DFT results

hydroxylated monoclinic HfO2(001), with 7.6 bridging OH per nm², after adsorbing 5.7 HCl per nm², 1.05 nm² cell by r2SCAN+rVV10 (remark: a rebuilt layer, which a real surface needn't reach; from a provisional projection) => mean ICOHP of the intact back bonds to Hf before the modification (surface O bonded to 1 H of the added atoms) -6.24 eV, mean ICOHP of the intact back bonds to Hf after the modification (surface O bonded to 1 H of the added atoms) -4.63 eV
the reaction Ru(EtCp)2* → Ru(EtCp)* + (EtCp)* on Ru(0001) precovered with 3.8 NH per nm², 1.59 nm² cell by r2SCAN+rVV10//rev-vdW-DF2 (remark: the same calculation in rev-vdW-DF2 missed its lab check on clean surfaces' barriers; a lower path, on which other bonds change too, may exist; the path may rise further; only an estimate, as no saddle converged) => activation barrier from the adsorbed reactant 2.07 eV, energy of the transition state relative to the gas-phase reactant 0.76 eV